Simulation summary

With r2SCAN+DMFT at 600 K, we obtain for Cr2Nb5O4 in I4/mmm (double counting: following, bands: r2scan, kelvin: 600) a magnetic-ion contribution to the states at the poorer edge of the DMFT gap (0 if there is no gap or a wide band sets it) of 0.00 %.

Calculations on Ti3CrC in P21/m with r²SCAN yield a ΔE_f of -0.41 eV atom⁻¹.

With r²SCAN, we obtain for the (331) surface of Co2ZrGe in Fm-3m a surface energy of 2.17 J m⁻².

With r2SCAN+U, we obtain for YW2O6 in C2/m a net magnetic moment μ of 0.00 μ_B/atom.

Calculations on CsK6NaGe6Si2 in Pa-3 with HSE yield a theoretical bandgap of 2.16 eV.

With r²SCAN, we obtain for Mn4ZnGa3 in P4/mmm a mass per unit volume of 7.27 g/cm^3, a decomposition energy ΔE_d (compound minus competing phases) of 3 meV per atom, a cohesive energy of 3.06 eV atom⁻¹ and an electronic DOS g(E_F) of 0.35 per eV per atom.

With r²SCAN, we obtain for Tl2MoO6 in P21/c a net magnetic moment μ of 0.00 μ_B/atom.

Calculations on Ca2SnS4 in I-42d with r2SCAN+rVV10 yield a shear modulus G of 18 GPa and a modulus of elasticity of 48 GPa.

With r2SCAN+rVV10, we obtain for Sn2MoTe5 in P3 a mass per unit volume of 6.72 g/cm^3, a decomposition energy ΔE_d (compound minus competing phases) of 18 meV per atom, a cohesive energy of 3.43 eV atom⁻¹ and an electronic DOS g(E_F) of 0.23 per eV per atom.

Calculations on Sr2LaSi in Pnma with r²SCAN yield a ΔE_f of -0.29 eV atom⁻¹.

With r²SCAN, we obtain for MgHfZn2 in P3m1 (remark: the magnetic order is undecided) a maximum local moment m_max of 0.64 μB, a net magnetization of 0.14 T, an absolute value of the spin polarization at E_F of 6 % and an energy advantage of parallel spin alignment over the best alternative arrangement of 0.0 meV per magnetic atom.

With r2SCAN+rVV10, we obtain for CuCdAlTe3 (11-2) in Cm a surface energy of 0.51 J m⁻².

Calculations on CoInSn2 in Aea2 with r²SCAN yield a cell volume per atom of 21.1 Å³ per atom.

With r²SCAN, we obtain for TcRu3 (101) in Pmma a work function φ of 4.44 eV.

Calculations on Cm2ZrO5 in C2/c with r²SCAN yield an incompressibility of 155 GPa.

Calculations on IrPtSnSiSb in Cmc21 with r2SCAN+rVV10 yield a ΔE_f of -0.41 eV atom⁻¹.

With GGA-PBEsol, we obtain for FePdAs in P4/nmm a net magnetic moment μ of 0.32 μ_B/atom.

Calculations on Ga5C4 in P21 with r²SCAN yield a cell volume per atom of 15.3 Å³ per atom.

Calculations on MgZnS2 in Pna21 with r2SCANh yield a theoretical lowest direct bandgap of 4.11 eV, a mass per unit volume of 3.02 g/cm^3 and a decomposition energy ΔE_d (compound minus competing phases) of 22 meV per atom.

With r²SCAN, we obtain for the (001) face of Y2O2(CN2) (yttrium oxycyanamide) in Fmmm a surface energy of 0.84 J m⁻².

With r²SCAN, we obtain for Ti2MoC3 (010) in Pnma a work function φ of 3.91 eV.

With r2SCAN+rVV10, we obtain for CoMn2Br6 (103) in Pnnm a surface energy of 0.31 J m⁻².

With r²SCAN, we obtain for Ag2HfSiO5 in P21/c a ΔE_f of -2.31 eV atom⁻¹.

With r2SCAN+rVV10, we obtain for NiAs-type vanadium monotelluride (11-20) in P63/mmc a surface energy of 1.22 J m⁻².

With r2SCAN+rVV10, we obtain for HfP2 in P21/m a mass per unit volume of 8.16 g/cm^3, a cohesive energy of 5.60 eV atom⁻¹ and an electronic DOS g(E_F) of 0.341 per eV per atom. When HfP2 (Pnma) is measured, the density is 8.165 g/cm³ (X-ray).

Calculations on the (112) surface of CrCoNiCuH4 in I-4m2 with r²SCAN yield a work function φ of 4.71 eV.

Calculations on MgV2Se4 in Cm with r2SCAN+rVV10 yield a theoretical bandgap of 0.00 eV.

Calculations on Ba2CuO2(BO3) in P2/m with r²SCAN yield a mass per unit volume of 4.92 g/cm^3, a decomposition energy ΔE_d (compound minus competing phases) of 36 meV per atom and a cohesive energy of 5.53 eV atom⁻¹.

With r2SCAN+rVV10, we obtain for RuV2O7 in Pnna a theoretical bandgap of 0.00 eV.

With r²SCAN, we obtain for YNiPt in P63/mmc a ΔE_f of -0.82 eV atom⁻¹.

Calculations on B6P (boron subphosphide) in Cmcm with r²SCAN yield a mass per unit volume of 2.60 g/cm^3, a decomposition energy ΔE_d (compound minus competing phases) of 10 meV per atom and a cohesive energy of 6.11 eV atom⁻¹. In the lab, B6P (boron carbide type, R-3m) shows a density of 2.597 g/cm³ (300 K, X-ray).

Calculations on Er2Al3N5 in Pmn21 with r²SCAN yield a ΔE_f of -1.63 eV atom⁻¹.